a C dangling bond (backed by three Si) near the interface of SiO2 on the polar faces of 4H-SiC, 0.9 Å into the 4H-SiC from interface 2, the C face, (000-1), of 4H-SiC against SiO2 by HISS (remark: one site in one model; the same calculation in HSE06 failed its lab check) => effective correlation energy U for defect charge q = 0 2.39 eV